Computed values

Calculations on KAuSe (space group Cmcm) with r2SCAN yield a hole mass (harmonic mean over directions) of 0.809 m_e.
Calculations on C4H7I2NS2 (space group Cc) with PBEsol (remark: doubtful) yield a hole mass (harmonic mean over directions) of 3.738 m_e.